Simulation summary

* CH₃N(C)CH₂CH(CH₃)O + O → CH₃N(C)CH₂C(CH₃)O + OH reaction with all species adsorbed on Ni(111): RPBE//rev-vdW-DF2 activation barrier from the separately adsorbed reactants 1.74 eV
* reaction Ir(MeCp)(cod)* + O* → Ir(cyclo[C(CH2)CHCHCHCH])(cod)* + OH* on Ir(211) precovered with 7.7 O per nm², 1.82 nm² cell, cod: 1,5-cyclooctadiene: r²SCAN+rVV10//rev-vdW-DF2 (remark: the same calculation in rev-vdW-DF2 missed its lab check on clean surfaces' barriers; an adsorbed state may be short-lived) activation barrier from the separately adsorbed reactants 1.25 eV
* the reaction cyclo[CCH(O)CH2CH2CCHCH2CH2]* + O* → cyclo[CCH(O)CH2CH2CCHCHCH2]* + OH* on Rh(100): RPBE//rev-vdW-DF2 (remark: a lower path, on which other bonds change too, may exist) activation barrier from the separately adsorbed reactants 1.42 eV
* surface reaction Al(C₂H₅)₃* + CuCl* → Al(C₂H₅)₃Cl* + Cu* on an Al/Cu-terminated θ-CuAl₂(101) slab: r²SCAN+rVV10//rev-vdW-DF2 (remark: the same calculation in rev-vdW-DF2 missed its lab check; the path's real top is probably higher; only an estimate, as no saddle converged) activation barrier from the separately adsorbed reactants 1.15 eV
* MoBr₂* + H* → MoBr* + HBr* on the Si-terminated (10-11) surface of hexagonal MoSi₂: r²SCAN+rVV10//rev-vdW-DF2 (remark: the same calculation in rev-vdW-DF2 missed its lab check) activation barrier from the separately adsorbed reactants 1.51 eV
* the reaction cyclo[CCH2CH2CHCCHCH2CH]* + O* → cyclo[CCHCH2CHCCHCH2CH]* + OH* on Pt(111): r²SCAN+rVV10//rev-vdW-DF2 (remark: the same calculation in rev-vdW-DF2 missed its lab check) activation barrier from the separately adsorbed reactants 1.56 eV
* RuHF₄ + H → RuF₄ + H₂ reaction with all species adsorbed on Ru(0001): rev-vdW-DF2 (remark: this method missed its lab check; the saddle has no imaginary mode on a rigid slab) activation barrier from the separately adsorbed reactants 1.00 eV
* reaction Ni(iPr-amd)2* + H* → Ni(iPr-amd)* + HiPr-amd* on Al-terminated Ni2Al3(10-11), HiPr-amd: N,N'-diisopropylacetamidine, iPr-amd: N,N'-diisopropylacetamidinate: optB88-vdW//rev-vdW-DF2 (remark: the same calculation in rev-vdW-DF2 missed its lab check; the barrier may be far too high, as the path may not begin at the reactant's lowest pose) activation barrier from the separately adsorbed reactants 1.85 eV
* the reaction RuHCl(CO)3* + H* → RuCl(CO)3* + H2* on Al/Ru-terminated RuAl(110): rev-vdW-DF2 (remark: this method missed its lab check; only an estimate, as no saddle converged) activation barrier from the separately adsorbed reactants 1.38 eV
* reaction Mo(CH2CHCH2)Cp(CO)2* + O* → MoCp(CO)2* + CH2CH(CH2)O* on Mo(321) precovered with 10.8 O per nm², 1.67 nm² cell: RPBE//rev-vdW-DF2 (remark: an adsorbed state may be short-lived; it may split as it lands; the barrier may be far too high, as the path may not begin at the reactant's lowest pose; the surface itself rearranges; the program warned about an electronic state; the layer rearranges into a higher form than its reference, and a lower one may exist; the path's real top is probably higher; only an estimate, as no saddle converged; further bonds break past the saddle) activation barrier from the separately adsorbed reactants 5.39 eV
* reaction Co(tmeda)Cl2* + BH2* → Co(tmeda)Cl* + BH2Cl* on Co(0001), tmeda: tetramethylethylenediamine: r²SCAN+rVV10//rev-vdW-DF2 (remark: the same calculation in rev-vdW-DF2 missed its lab check; a bond is so stretched that an adsorbate may be little more than its pieces; its magnetic state may differ from rev-vdW-DF2's; the barrier may be far too high, as the path may not begin at the reactant's lowest pose; the path's real top is probably higher; only an estimate, as no saddle converged; further bonds break past the saddle) activation barrier from the separately adsorbed reactants 1.74 eV
* surface reaction H₂* + Cl* → HCl* + H* on the Al-terminated NiAl(100) surface: r²SCAN+rVV10//rev-vdW-DF2 (remark: the same calculation in rev-vdW-DF2 missed its lab check; only an estimate, as no saddle converged; a reactant or product has no intact minimum) activation barrier from the separately adsorbed reactants 1.59 eV
* the reaction BH3* + Br* → BH2* + HBr* on W(110): RPBE//rev-vdW-DF2 (remark: a lower path, on which other bonds change too, may exist) activation barrier from the separately adsorbed reactants 2.55 eV
* reaction CoCl2* + Si* → CoCl* + SiCl* on Co/Si-terminated CoSi2(110): rev-vdW-DF2 (remark: this method missed its lab check; the saddle is only one stage's, and another may be higher; DFT didn't follow the whole path) activation barrier from the separately adsorbed reactants 0.44 eV
* the reaction ZrI4* + AlH2* → AlH2I* + ZrI3* on Al-terminated D023-ZrAl3(110): optB88-vdW//rev-vdW-DF2 (remark: the same calculation in rev-vdW-DF2 missed its lab check) activation barrier from the separately adsorbed reactants 0.86 eV
* reaction SiH4* + F* → SiH3* + HF* on Ru/Si-terminated CsCl-type RuSi(110) precovered with 12.3 F per nm², 0.97 nm² cell: rev-vdW-DF2 (remark: this method missed its lab check on clean surfaces' barriers; the surface itself rearranges; the layer rearranges into a lower form than its reference; an adsorbed state may be short-lived; only a state on top of the layer, and a chemisorbed one may have been missed; it may split as it lands; the layer has a lower arrangement that the search missed; may include a further rebuilding of the surface) activation barrier from the separately adsorbed reactants 1.35 eV